First-principles data

formula; space group; functional; result
In2Al2As2SbP; Pm; DFT (PBE); "mean distance from Sb to its 4 nearest neighbours 2.700 Å; mean distance from P to its 4 nearest neighbours 2.500 Å"
K6BiSbS8; Cm; DFT (PBE); "mean distance from Sb to its 4 nearest neighbours 2.370 Å; mean distance from Bi to its 4 nearest neighbours 2.476 Å"
GaAl3As2Sb2; Pm; DFT (PBEsol); mean distance from Sb to its 4 nearest neighbours 2.619 Å
In4Ga2P3Sb2As; Cm; DFT (PBEsol); "mean distance from Sb to its 4 nearest neighbours 2.753 Å; mean distance from As to its 4 nearest neighbours 2.572 Å"
In3AlSb3P; Pmm2; DFT (PBE); mean distance from Sb to its 4 nearest neighbours 2.816 Å
BaMg2PbSb; Pmm2; DFT (PBEsol); mean distance from Sb to its 4 nearest neighbours 2.918 Å
NaSbO2; C2/c; DFT (PBE); mean distance from Sb to its 4 nearest neighbours 2.115 Å
Ga5N2SbAs2; P1; DFT (PBEsol); mean distance from Sb to its 4 nearest neighbours 2.580 Å
In2GaAlSb2As2; Cm; DFT (PBEsol); "mean distance from Sb to its 4 nearest neighbours 2.719 Å; mean distance from As to its 4 nearest neighbours 2.574 Å"
Al6P3Sb2As; C2; DFT (PBE); "mean distance from Sb to its 4 nearest neighbours 2.629 Å; mean distance from As to its 4 nearest neighbours 2.478 Å"
InGa2AlSb4; Cm; DFT (PBE); mean distance from Sb to its 4 nearest neighbours 2.740 Å
Co2SbAsS2; P21; DFT (PBEsol); "mean distance from Sb to its 4 nearest neighbours 2.457 Å; mean distance from As to its 4 nearest neighbours 2.372 Å"
Ga3Al5Sb3As5; Cm; r2SCAN meta-GGA; "mean distance from Sb to its 4 nearest neighbours 2.619 Å; mean distance from As to its 4 nearest neighbours 2.493 Å"
GaIn3Sb3As; Aem2; DFT (PBEsol); mean distance from Sb to its 4 nearest neighbours 2.775 Å
Ga4Al2P3Sb3; Cm; DFT (PBE); mean distance from Sb to its 4 nearest neighbours 2.638 Å
In4Ga4Sb7As; Pm; DFT (PBE); "mean distance from Sb to its 4 nearest neighbours 2.781 Å; mean distance from As to its 4 nearest neighbours 2.658 Å"
Ga5AlSb5P; Cm; DFT (PBE); "mean distance from Sb to its 4 nearest neighbours 2.675 Å; mean distance from P to its 4 nearest neighbours 2.489 Å"
B4Al4P6SbAs; Imm2; r2SCAN meta-GGA; mean distance from Sb to its 4 nearest neighbours 2.369 Å
In5GaPSb4As; Cm; DFT (PBE); "mean distance from Sb to its 4 nearest neighbours 2.829 Å; mean distance from As to its 4 nearest neighbours 2.669 Å"
ordered AlP0.5Sb0.5; Pm; r2SCAN meta-GGA; mean distance from Sb to its 4 nearest neighbours 2.635 Å
In4GaSb3As2; Cm; DFT (PBEsol); "mean distance from Sb to its 4 nearest neighbours 2.763 Å; mean distance from As to its 4 nearest neighbours 2.630 Å"
Ga2Al2Sb3As; Fmm2; DFT (PBE); mean distance from Sb to its 4 nearest neighbours 2.684 Å
In10SbP3As6; P1; DFT (PBEsol); mean distance from Sb to its 4 nearest neighbours 2.774 Å
GaAl3PSb2As; Pm; DFT (PBE); "mean distance from Sb to its 4 nearest neighbours 2.636 Å; mean distance from As to its 4 nearest neighbours 2.532 Å"